Calculated properties

| compound | symmetry | system | functional | remark | result |
|---|---|---|---|---|---|
| Ru₄RhNi | P3m1 | under an applied pressure of 2.5 GPa | r2SCAN | - | lattice constant a 2.676 Å; lattice constant c 12.59 Å; density 12.03 g/cm³; mean distance to the nearest neighbour 2.579 Å; shortest distance from Rh to its first shell of neighbours 2.639 Å; longest distance from Rh to its first shell of neighbours 2.690 Å |
| TaTi3C2Ge2 | Pmm2 | +1.6% uniaxial strain along [001] | WC | doubtful: the average over energy may be far from the value at the Fermi level itself, and can even change the other way | density of states within about 0.2 eV of the Fermi level 0.589 states/eV per atom |